Within harmonic transition-state theory on r2SCAN+rVV10//rev-vdW-DF2, the splitting of surface-bound SiH3Cl into adsorbed SiH3 and one chlorine adatom on the silicon-terminated (111) face of C54-structure TiSi2 precovered with 8.8 extra silicon atoms per square nanometer (cell cross-section 1.36 nm^2) (remark: the same calculation in rev-vdW-DF2 missed its lab check on clean surfaces' barriers) is found to have a log10 of the rate constant of the forward reaction in s⁻¹ at 200 °C of 4.8, a log10 of the rate constant of the forward reaction in s⁻¹ at 300 °C of 5.9, a log10 of the rate constant of the forward reaction in s⁻¹ at 400 °C of 6.8, a log10 of the reverse rate constant in s⁻¹ at 300 °C, per site at unit coverages of 1.0 and a reactive sticking coefficient at 300 °C (log10) of -6.5.
Y-doped wurtzite AlN with Y on 8.33% of cation sites ((0001) film, 0% biaxial strain, one Al44Y4N48 SQS) was studied in r2SCAN+rVV10 (remark: this method missed its lab check), where its piezoelectric coupling coefficient k_t^2 equals 8.9 %.